Calculated properties

Mo₂AuSe₄ (Fd3̄m, no. 227), lattice fixed to that of Cr₂AuSe₄ by PET-OMat-S (machine-learned potential) -> Voigt–Reuss–Hill shear modulus 11.43 GPa, E_VRH 32.66 GPa, elastic stiffness constant C11 90.54 GPa, elastic stiffness constant C12 69.93 GPa, elastic stiffness constant C44 12.24 GPa, polycrystalline Poisson's ratio ν (Hill average) 0.429
Mn₅CoNi (R3m, no. 160), (0001) biaxial strain, ε = +1% by r²SCAN -> out-of-plane strain ε_⊥ for the (0001) orientation -0.569 %
La₃CeCu₂O₈ (Amm2, no. 38), pressure: 6 GPa by PBEsol -> a 5.550 angstrom, lattice parameter b 5.555 angstrom, cell parameter along the c axis 11.90 angstrom, theoretical density 7.348 g cm⁻³, ⟨d_NN⟩ 2.148 angstrom, minimum first-shell distance around Ce 2.240 angstrom
Ba2GaNbO6 (P4/mmm), -2.4% uniaxial strain along [100] by r2SCAN+D3(BJ)-ATM -> calculated VBM–CBM gap 1.00 eV
Mg₂Sc₂O₅ (P6₃/mmc, no. 194) by r²SCAN -> elastic stiffness constant C33 246.8 GPa, elastic stiffness constant C44 56.58 GPa, polycrystalline Poisson's ratio ν (Hill average) 0.323, longitudinal wave velocity of the polycrystalline aggregate 8.386 km/s, isotropic aggregate V_S 4.287 km/s, Θ_D (elastic) 620.4 K
Ca₂BiNbO₆ (C2/m, no. 12) by WC -> formation energy per atom -2.61 eV/atom
Cd₃HgZn₃S₇ (R3m, no. 160) by r²SCAN -> formation energy per atom -0.75 eV/atom
CdSn₂Se₃ (Immm, no. 71) by PBEsol -> density of states within about 0.2 eV of the Fermi energy 0.109 states/eV per atom
Y₄CoCuS₂ (Amm2, no. 38), (001) biaxial strain, ε = +3% by WC -> density of states within about 0.2 eV of the Fermi energy 0.621 states/eV per atom, E_strain 20.52 meV/atom, average in-plane stress (tensile positive) 4.966 GPa
Ba₂CuAgSb₂ (P6̄m2, no. 187) by MS2 (remark: doubtful: it includes the strain energy of another functional's geometry) -> formation energy per atom -0.75 eV/atom
Ag₂BiSbO₄ (C2, no. 5) by MACE-MPA-0+D3(BJ) (machine-learned potential) (remark: doubtful: it relaxed to a cell whose proportions differ from the given one's by over 8%) -> atomic volume 16.2 A^3/atom
FeCoAs (P-62m) by SevenNet-0 (machine-learned potential) -> softest optical mode frequency at q = 0 (negative if unstable) 14.36 cm⁻¹
Hf₃TeSeS₄, nanosheet by r²SCAN -> harmonic average of the effective mass of holes over crystal directions 0.266 m0
ZrMoS₂Te₂ (P6̄m2, no. 187), lattice fixed to that of TiMoS₂Te₂ by HSE12 -> density of states within about 0.2 eV of the Fermi energy 0.467 states/eV per atom
V₂TeSe₆ (P3̄1m, no. 162) by HSE12 -> calculated VBM–CBM gap 0.00 eV
Rh₅Au (P4/mmm, no. 123) by PBEsol -> formation energy per atom 0.07 eV/atom
ZrNbZn₆ (Amm2, no. 38) by PET-MAD-S 1.6 (machine-learned potential) -> formation energy per atom -0.26 eV/atom
C31H19N3 (Cc), -0.5% biaxial strain in the (001) plane by HSE06+D3(BJ) -> calculated E_g (direct) 3.152 eV
MgRh₄CoGa₂ (P4/mmm, no. 123) by HSE06 -> calculated VBM–CBM gap 0.00 eV
Fe₅CoNi (Cm, no. 8), (100) biaxial strain, ε = -1.5% by GAM -> atomic volume 11.8 A^3/atom
GaCoF₆ (R3̄, no. 148) by rMS-RPBEl -> magnetic moment per atom 0.50 μB per atom
Cd₅MgSTe₅ (Pmm2, no. 25) by HSE06 -> calculated VBM–CBM gap 1.69 eV
Ag₂TiN₂ (P3̄m1, no. 164) by PBEsol -> formation energy per atom -0.29 eV/atom
LaCo₂Zn₂ (I4/mmm, no. 139), lattice fixed to that of LaPt₂Zn₂ by HSE06 -> density of states within about 0.2 eV of the Fermi energy 0.499 states/eV per atom, spin polarisation in the vicinity of the Fermi level -7.44 %, Voigt–Reuss–Hill shear modulus 21.51 GPa, E_VRH 56.81 GPa, elastic stiffness constant C11 69.96 GPa, elastic stiffness constant C12 54.98 GPa
MnAl2TiO6 (R3), -1% biaxial strain in the (0001) plane by r²SCAN (remark: not the ground state) -> magnetic moment per atom 0.50 μB per atom
Yb3Ag2HgGe3 (Amm2) by HSE06 -> density of states within about 0.4 eV of the Fermi energy 0.564 states/eV per atom
Ba₆ZrO₈ (Fm3̄m, no. 225), shear strain of +2.25% between the [110] and [001] directions by r²SCAN -> E_strain 1.340 meV/atom, shearing stress 0.908 GPa
ordered CuTe₀.₅S₀.₅ (Cmc2₁, no. 36) by HSE06 -> calculated VBM–CBM gap 0.00 eV
Bi₃AlO (Pm3̄m, no. 221) by LDA (remark: without LO-TO splitting) -> maximum zone-center phonon frequency (no LO-TO splitting) 208 cm⁻¹
Rb₃TeO₃F₃ (R3, no. 146), lattice fixed to that of Cs₃TeO₃F₃ by SevenNet-l3i5 (machine-learned potential) -> incompressibility 14 GPa
TiPtO₄ (P2/m, no. 10) by HSE06+D3(BJ) (remark: doubtful) -> calculated E_g (direct) 1.360 eV
GeS₂ (I4̄2d, no. 122), (100) biaxial strain, ε = +2% by r²SCAN -> calculated E_g (direct) 3.094 eV